## Sr6AuAs2N (space group P21/c)
r2SCAN+rVV10 results
Drude plasma energy ħΩ_p: 0.45 eV
root-mean-square Fermi velocity: 1.56 ×10⁵ m/s
product of resistivity and mean free path: 404 ×10⁻¹⁶ Ω m²
lowest plasma frequency ωp: 0.31 eV
largest intraband plasma frequency: 0.63 eV
figure of merit ρλ along the optimal transport axis: 229 ×10⁻¹⁶ Ω m²

## intermetallic Ti3Fe2Ag (space group P4/mmm, no. 123)
r2SCAN meta-GGA results
optical absorption per unit volume of a small spherical particle in water between 400 and 700 nm: 13 μm²/μm³
optical absorption per unit volume of a small spherical particle in water between 700 and 1350 nm: 5.3 μm²/μm³

## PdF3 (space group R-3c)
r2SCAN meta-GGA results
heat of formation: -1.46 eV/atom
measured: Pd2F6 (R-3): formation enthalpy = -967.4 kJ/mol (298.15 K, fluorine bomb calorimetry)

## olivine-type Mn2SiS4 (space group Pnma)
r2SCAN meta-GGA results
compression modulus: 61 GPa

## C6H4Cl2N2O2 (space group P2_1/c, no. 14)
r2SCAN+rVV10 results
shortest H–N bond length: 1.01 Å
shortest C–H bond length: 1.08 Å
shortest O–N bond length: 1.24 Å
shortest C–N bond length: 1.34 Å
smallest carbon–carbon separation d_min: 1.37 Å
shortest C–Cl bond length: 1.72 Å

## Y2IrAu3Ga4 (space group P-4m2)
r2SCAN meta-GGA results
CIE L*: 77
color coordinate a*: 0.00
CIELAB yellow-blue coordinate b*: 6
CIELAB chroma: 6

## Y5Br8 (yttrium bromide) (space group C2/m, no. 12)
r2SCAN+rVV10 results
interband imaginary permittivity ε″ at 3 eV: 1.6
interband imaginary permittivity ε″ at 5 eV: 2.3

## intermetallic LuAg4 (space group I4/m, no. 87)
r2SCAN meta-GGA results
hyperbolic bandwidth: 0.00 eV
average interband dielectric loss factor ε″ over the 800–2500 nm band: 21